When the etch step (*Ge)(*GeH)2Ge(OCH3) + HCl(g) → (*Ge)(*GeH)GeCl(OCH3) + *GeH2 (HCl breaking the Ge-Ge chain bond) on Ge(110), with one H on each top Ge atom (1.36 nm² cell) is calculated with r²SCAN+rVV10, the Ge–Cl distance of the newly created bond at the product geometry is 2.22 angstrom and the Ge–H distance of the newly created bond at the product geometry is 1.54 angstrom.